Calculated properties

According to HSE06, In1 P1 Pb1 Se1 in P3m1 has a calculated bandgap energy of 0.7 eV.